Calculated properties

Calculations on an In atom (bonded to 6 O; 3.70 Å from the defect) at an O vacancy holding two H (charge 0; as two H on metals; the missing O was bonded to 1 In, 1 Ga and 1 Zn; nearest metals Ga at 1.8 Å, Zn at 1.9 Å, In at 2.2 Å, Ga at 3.2 Å and Ga at 3.5 Å) in amorphous InGaZnO_x (In/Ga/Zn molar ratio 3/2/1) with r2SCAN meta-GGA (remark: not checked against measurements; a learned potential made the glass; with the core hole its sign may differ) yield an initial-state contribution to the In 1s binding energy shift from the average over In atoms in the defect-free film of -0.06 eV and a change in the atom's initial-state In 1s binding energy on introducing the defect of -0.21 eV.

Calculations on splitting of chemisorbed Al(CH3)2Cl2 into adsorbed Al(CH3)2Cl and a chlorine adatom on Al-terminated Ni2Al3(10-11) with harmonic transition-state theory on r²SCAN+rVV10//rev-vdW-DF2 (remark: the same calculation in rev-vdW-DF2 missed its lab check on barriers) yield a log10 of the forward rate constant in s⁻¹ at 200 °C of 11.0, a log10 of the forward rate constant in s⁻¹ at 300 °C of 11.2, a log10 of the forward rate constant in s⁻¹ at 400 °C of 11.3 and a log10 of the reverse reaction rate per site in s⁻¹ at unit coverages and 300 °C of 9.0.

With LAK with a full core hole on r²SCAN geometries, we obtain for an O atom (neighbours Ga at 1.79 Å (which has 4 O), Ga at 1.80 Å (4 O)) in amorphous GaZnO_x (Ga/Zn = 1/1) (quenched structure 8 without defects, reorganized into a lower-energy form, spectrum broadened by 1 eV, energy scale aligned using the measured ZnO peak) (remark: not checked against measurements; a learned potential made the glass) a cross section at the 1st of 6 maxima in the O K-edge NEXAFS spectrum of 0.70 Mb, a cross section at the 2nd of 6 maxima in the O K-edge NEXAFS of 0.78 Mb, an O K-edge XAS peak height (absolute cross section, 3rd of 6 peaks) of 0.85 Mb, a σ_peak (O K-edge, peak 4 of 6) of 0.74 Mb, a σ_peak (O K-edge, peak 5 of 6) of 0.39 Mb and a σ_peak (O K-edge, peak 6 of 6) of 0.42 Mb.

Calculations on polar orthorhombic (space group No. 29) Hf0.5Zr0.5O2 with Sr on 3.12% of cation sites, compensating V_O on 1.56% and uncompensated V_O on 1.56% of O sites (zero external stress, random alloy modelled by one Zr16Hf15SrO62 SQS) with DFT (PBEsol) (remark: not checked against measurements) yield an arithmetic mean of the Voigt and Reuss bulk moduli of 205 GPa and a G_VRH of 98 GPa.

Calculations on the Ag_Zn-v_Zn complex in sphalerite (ZnS) (ground-state configuration in each charge state) with HSE06 hybrid DFT (remark: it may have changed its form; not checked against measurements) yield a ΔEf at -2% biaxial strain in the (001) plane, lowest-energy defect orientation, q = -1, EF = E_VBM of -200 meV.

With CCSD(T)//ωB97X-D3(BJ), we obtain for the gas-phase dissociative electron attachment e⁻ + Nb(NtBu)Br → NbBr + NtBu⁻ (remark: not checked against measurements; some of this molecule's thresholds have a large triples correction) a thermochemical threshold Eth(0 K) of 5.45 eV.

Calculations on a Ga atom (bonded to 4 O; 2.74 Å from the defect) at interstitial H (charge -1; as H on metal; nearest metals Ga at 1.7 Å, Ga at 1.8 Å, Ga at 2.7 Å, Ga at 2.9 Å and Zn at 3.2 Å) in amorphous InGaZnO_x (In/Ga/Zn molar ratio 1/4/1) with r2SCAN meta-GGA (remark: not checked against measurements; a learned potential made the glass; usually not the lowest form at this charge; without the cell's charged background, about 0.2 eV higher per unit of positive charge; with the core hole its sign may differ) yield an initial-state contribution to the Ga 1s binding energy shift from the average over Ga atoms in the defect-free film of -0.26 eV and a change in the atom's initial-state Ga 1s binding energy on introducing the defect of -0.11 eV.

With r²SCAN+rVV10 in VASP, we obtain for one Al adatom on Al(111) with substitutional Mg at x = 0.25 in the first atomic layer (remark: not checked against measurements; the added element's arrangement is assumed) a minimum activation energy for surface diffusion by hopping of 0.742 eV.

With r²SCAN+rVV10, we obtain for the etch step (*O)HfF3 + H2O(g) → *OH + HfF3(OH)(g) (H2O breaking the last Hf-O back bond; once the site has reacted with 2 HF; Hf in place of the reacting Si atom; the site also has a dative bond to *OH) on OH-terminated SiO2(101) (α-cristobalite, single silanols, 4.9 OH nm⁻²) (periodic slab with a lateral area of 1.63 nm²) (remark: the reference surface relaxed to a lower form; the saddle covers only part of the step) a change in outward dipole moment per cell from the initial surface to the transition state of -0.12 e Å.

Calculations on a surface Ti atom (bonded to 7 Si, and to O of the adsorbate; 0.1 Å below the adsorbate-free surface's top heavy atom) beside reacted W(CO)6 (split into C6O5W (on Si and Ti) and O (on Si and Ti)) on bare C54-TiSi2(001) (coverage 0.64 per nm²) with r²SCAN+rVV10 (remark: the thin slab distorts; the surface is metastable, as it has a lower form; other products may be lower) yield a Ti-Si bond length (min) of 2.52 angstrom, a d_max(Ti–Si) of 2.81 angstrom and a length of the Ti-O bond to the adsorbed species of 2.14 angstrom.

With PBEsol on rescaled r²SCAN geometries, we obtain for an extra H atom in amorphous Ru80P20 (in one cell, at the most stable site, with nearby atoms Ru 1.81, Ru 1.87, Ru 1.90, Ru 2.08 Å away, without zero-point energy) (remark: the same calculation in r2SCAN missed its lab check on diffusion barriers; a learned potential made the glass) a solution energy per atom at the most stable site relative to H2 gas of -0.17 eV.

Calculations on Zr on Al's site next to a vacancy of Al in wurtzite AlN in P63mc (charge -1, spin 1/2, about C1 symmetry, nucleus: Al with 4 N at 1.87 to 1.90 Å, 1.87 Å from the atom with the most spin) with PBEsol on HSE06 geometries (remark: the sign means little, as η is near 1) yield a quadrupole coupling constant CQ(²⁷Al) of 3.70 MHz.